Simulation summary

Within r2SCAN meta-GGA, SrAu9Bi2 (R-3m) is found to have a formation energy of -0.23 eV/atom. Within r2SCAN+rVV10, (NS2)(AsF6) (C2/m) is found to have an average Bader charge of As of 3.26 e, an average Bader charge of N of -1.50 e, an average Bader charge of S of 1.22 e and an average Bader charge of F of -0.70 e. IrSn3S (C2/c) was studied in r2SCAN meta-GGA, where its Vzz at the S nucleus equals 5.68 ×10²¹ V/m², its asymmetry parameter of the electric field gradient at S equals 0.91, its S quadrupolar coupling constant CQ (absolute value) equals 9.53 MHz and its position of the highest-frequency peak in the sulfur NQR spectrum equals 5.38 MHz. Within r2SCAN meta-GGA, PrIr3B2 (P6/mmm) is found to have a formation energy of -0.68 eV/atom.